Ga$_{2}$SiSe (space group #122)
functional: DFT-r2SCAN
net moment: 0.0 μB/atom

monocalcium aluminate (space group #11)
functional: r²SCAN+rVV10
net moment: 0.0 μB/atom

scheelite-type lanthanum arsenate
functional: r²SCAN+rVV10
net moment: 0.0 μB/atom

MnIrCl$_{6}$ (space group #5)
functional: DFT-r2SCAN
remark: the magnetic order is undecided
net moment: 0.5 μB/atom

MgHgSnSiP$_{4}$ (space group #82)
functional: r²SCANh
net moment: 0.0 μB/atom

V$_{4}$As$_{3}$ (space group #12)
functional: DFT-r2SCAN
net moment: 0.0 μB/atom

Ba$_{2}$YAg$_{5}$S$_{6}$ (space group #12)
functional: DFT-r2SCAN
net moment: 0.0 μB/atom

CeV$_{2}$O$_{5}$ (space group #63)
functional: DFT-r2SCAN
net moment: 0.0 μB/atom

LiBaSbS$_{3}$ (space group #55)
functional: DFT-r2SCAN
net moment: 0.0 μB/atom

orthorhombic lanthanum indate
functional: DFT-r2SCAN
net moment: 0.0 μB/atom

Cu2CdSiTeS3 (space group Cm)
functional: DFT-HSE06
net moment: 0.0 μB/atom

Hf$_{3}$Cu$_{4}$Ge$_{2}$ (space group #189)
functional: DFT-r2SCAN
net moment: 0.0 μB/atom

RaCa$_{2}$Y$_{6}$O$_{12}$ (space group #174)
functional: DFT-r2SCAN
net moment: 0.0 μB/atom

anatase-type zirconia
functional: DFT-HSE06
net moment: 0.0 μB/atom

Sr2MgOsO6 (space group I4/m)
functional: DFT-HSE06
net moment: 0.0 μB/atom

CrTiSbO6 (space group P-421m)
functional: r²SCAN+U
net moment: 0.0 μB/atom